First-principles data

1. CoFe₇N₂ [Fm-3m]: DFT (r2SCAN) Im ε_inter at ħω = 0.5 eV 50, Im ε_inter at ħω = 0.75 eV 49, Im ε_inter at ħω = 1 eV 34, Im ε_inter at ħω = 1.25 eV 24, Im ε_inter at ħω = 1.5 eV 15, Im ε_inter at ħω = 2 eV 16
2. GeHfS₄ [Cmc2₁]: r2SCAN+rVV10 B/G ratio 1.41, longitudinal sound velocity vL 3.65 km s⁻¹, S-wave velocity VS 2.21 km s⁻¹, vm 2.44 km s⁻¹, Debye temperature 261 K, minimum lattice thermal conductivity 0.58 W/mK
3. Sr3CaPd [C2/m]: DFT (r2SCAN) mean net atomic charge of Sr from Bader analysis 0.62 e, mean net atomic charge of Ca from Bader analysis 0.91 e, mean net atomic charge of Pd from Bader analysis -2.77 e
4. PdSbTi [Pnma]: DFT (r2SCAN) E_f -0.57 eV atom⁻¹
5. AuIn₃Sc₄ [P4/mmm]: DFT (r2SCAN) volume per atom 21.7 Å³/atom
6. K₂N₆Re₂Th [C2/m]: DFT (r2SCAN) EFG Vzz (K) 0.95 ×10²¹ V/m², ηQ(K) 0.30, modulus of the potassium nuclear quadrupole coupling e²Qq/h 1.38 MHz, highest zero-field quadrupole resonance frequency of the K nuclei 0.701 MHz, EFG Vzz (Th) 21.9 ×10²¹ V/m², ηQ(Th) 0.75
7. HgIn₂S₃Te [P1]: r2SCAN+rVV10 Hg 5d PDOS per atom integrated over occupied states 9.9, band center ε_5d − E_VBM of occupied Hg states -6.43 eV, In 5s PDOS per atom integrated over occupied states 1.0, band center ε_5s − E_VBM of occupied In states -6.18 eV, In 5p PDOS per atom integrated over occupied states 1.6, Te 5s PDOS per atom integrated over occupied states 1.8
8. O₁₈Ta₃Y₇ [P-1]: DFT (r2SCAN) band gap Eg neglecting spin-orbit coupling (r2SCAN) 3.45 eV
9. Ag₆F₁₂Nb [R-3]: DFT (r2SCAN) μ_Ag 0.11 μB
10. Cl₄EuNd₃O₄ [Pmm2]: r2SCAN shifted to the HSE06 gap (remark: 4f levels left out) E_onset (direct absorption, α = 1/μm) 2.86 eV, calculated offset of the absorption onset above the band gap 0.00 eV, E_onset (direct absorption, α = 10/μm) 3.04 eV, direct-transition absorption coefficient α(589 nm) 0.00 per μm, maximum theoretical PV efficiency for a 0.5-micrometer-thick absorber (direct absorption only) 6.2 %
11. MnGaSn [I4/mmm]: DFT (r2SCAN) plasma energy ħω_p 4.73 eV, square root of the mean-square Fermi velocity 6.02 ×10⁵ m/s, λ × ρ0 14.2 ×10⁻¹⁶ Ω m², smallest principal plasma frequency 4.62 eV, max. plasma freq. 4.79 eV, product of resistivity and electron mean free path along the most favourable axis 13.6 ×10⁻¹⁶ Ω m²
12. O₁₃Pb₄Ta₂Ti₂ [Imm2]: DFT (r2SCAN) mean net atomic charge of Pb from Bader analysis 1.40 e, mean net atomic charge of Ti from Bader analysis 2.38 e, mean net atomic charge of Ta from Bader analysis 3.04 e, mean net atomic charge of O from Bader analysis -1.26 e
13. C₁₂H₃₂CuLi₂O₁₈ [P1]: r2SCAN+rVV10 O 2p PDOS per atom integrated over occupied states 4.8, band center ε_2p − E_VBM of occupied O states -4.80 eV
14. CuLaRhSn₂ [P4/nmm]: DFT (r2SCAN) volume-normalized absorption cross section of a small nanosphere in water (400–700 nm) 17 μm²/μm³, volume-normalized absorption cross section of a small nanosphere in water (700–1350 nm) 5.9 μm²/μm³
15. BrCl₆K₂Mo [P1]: r2SCAN+U+rVV10 μ_0M_s 0.037 T
16. O₈PbSe₂Tl₂ [R-3m]: r2SCAN+rVV10 energy offset between the first and second valence bands 0.24 eV